monoclinic ZrO2 (space group P21/c), Nb on Zr's site next to Si on Zr's site, charge -1, spin 1, about C1 symmetry, nucleus: Zr with 7 O at 2.07 to 2.26 Å, 3.45 Å from the atom with the most spin | DD-PBE0 on HSE06 geometries (remark: hardly checked against measurements for such a metal; the isotropic part lacks core polarization) | anisotropic component (A∥ − A_iso)/2 of the ⁹¹Zr hyperfine tensor: -0.24 MHz